Within r²SCAN, a (001)-oriented Ag3Al surface in P4/nmm, No. 129 is found to have a work function of 4.14 eV.

a (110)-oriented Gd3InO surface in Pm-3m, No. 221 was studied in r²SCAN, where its work function equals 3.04 eV.

Within r2SCAN+rVV10, a (112)-oriented TiV2Mo surface in Immm, No. 71 is found to have a work function of 4.66 eV.

Within r2SCAN+rVV10, a (11-2)-oriented Li6Ba2Mg surface in C2/m, No. 12 is found to have a work function of 2.72 eV.